DFT results

[scalar-relativistic r2SCAN] free pair of neutral strontium and indium atoms, lowest-energy electronic solution found, vs. two non-interacting atoms (remark: not checked against measurements): interaction energy at a separation of 1.3 Å = 68.39 eV, interaction energy at a separation of 1.4 Å = 47.62 eV, interaction energy at a separation of 1.5 Å = 33.43 eV, interaction energy at a separation of 1.6 Å = 23.65 eV, interaction energy at a separation of 1.8 Å = 11.89 eV, interaction energy at a separation of 2 Å = 5.892 eV